VSTe (R-3m) / rev-vdW-DF2 / density of states within about 0.2 eV of the Fermi level 0.855 states/eV per atom / spin polarisation near the Fermi level 45.24 % / largest spin moment on one atom 1.038 μB
TaGa2F8 (C2/m) / hybrid DFT (HSE06) / density of states within about 0.4 eV of the Fermi level 0.044 states/eV per atom
TlGaCu2S4 (I-42m) / MACE-MPA-0 (machine-learned potential) / elastic constant C44 32.54 GPa / Poisson's ratio (Hill average) 0.330 / longitudinal speed of sound in a polycrystal 4.210 km/s / transverse speed of sound in a polycrystal 2.120 km/s / elastic Debye temperature 256.8 K
GaZn2SrSi (I4mm) / DFT (PBEsol) / elastic constant C33 133.8 GPa / elastic constant C44 60.10 GPa / Drude plasma energy (mean over directions) 4.782 eV / Drude plasma energy (in the basal plane) 5.263 eV / Drude plasma energy (along c) 3.633 eV / resistivity times mean free path, ρλ (mean over directions) 19.02 10⁻¹⁶ Ω m²